Computed values

1. WAl3N4 (space group P-6m2): GGA-PBEsol computed band-gap energy 0.00 eV
2. ordered Sr0.75Ca0.25Si2 (space group No. 155): r²SCAN computed band-gap energy 0.00 eV
3. CrCsS2 (space group No. 166): PW91+U computed band-gap energy 1.52 eV
4. HfBa2O4 (space group No. 139), -3% uniaxial deformation along [001]: HSE06@PBE computed band-gap energy 5.03 eV
5. aluminum arsenide (AlAs), constrained to the AlP lattice: RPBE+D4 computed band-gap energy 1.25 eV [observed: unstrained AlAs (F-43m): band gap 2.16 eV (298 K)]
6. MgLiHBr2 (space group No. 10): PBEsol0 computed band-gap energy 5.42 eV
7. Ca6PSbCl6 (space group P4/mmm): r²SCAN computed band-gap energy 2.12 eV
8. NbPdGe (space group P4/nmm): r²SCAN computed band-gap energy 0.00 eV